Zr₅NiSb₃ (space group P6₃/mcm, hexagonal), (101̄0) surface plane, NSP calculation / PBEsol / electron work function 4.1 eV
Hf3TaN2 (space group Cmcm) / r2SCAN / cell volume per atom 15 Å³ per atom
Sn2NbAsP6O24 (space group R3) / r2SCANh / total magnetic moment per atom 0.0 μB per atom
Bi5Nb3O15 (space group Pnc2), (100) surface / band alignment in G0W0 (on r2SCAN's bands) (remark: from the mean of two faces 0.6 eV apart; the crystal distorts in a learned potential) / ionisation potential of the most stable crystal face from one-shot GW 6.04 eV / EA (G0W0) 3.18 eV
FePt₂ (space group I4₁/amd, tetragonal) / r2SCAN / ρ_calc 17.10 g/cm^3 / formation energy ΔEcp relative to the most competing phases 4 meV/atom / E_coh per atom 5.63 eV per atom / D(EF) 0.65 per eV per atom
Na2AgAl3(P2S6)3 (space group C2) / r2SCAN+rVV10 / heat of formation -0.7 eV per atom
Mg₂CdZnO₄ (space group I4̄2m, tetragonal) / r2SCAN / total magnetic moment per atom 0.0 μB per atom
Tb₂FeRuSi₂ (space group P4̄m2, tetragonal) / r2SCAN+rVV10 (remark: 4f levels left out) / calculated band gap 0.0 eV
Bi₇PdSb₂₄S₄₈ (space group P1, triclinic) / r2SCAN+rVV10 / heat of formation -0.3 eV per atom
Si23CSe48 (space group C2), (010) surface / r2SCAN+rVV10 / specific surface energy 0.1 J m-2
Gd8Al7SiO24 (space group P-1), (02-3) surface / r2SCAN / specific surface energy 1.4 J m-2
Ca3Pd4Bi8 (space group Pbam), interstitial Zn / r2SCAN+rVV10 (remark: with one Pd atom pushed out of its site) / insertion voltage for a single Zn atom -0.39 V / volume change on inserting one Zn atom 24.7 Å3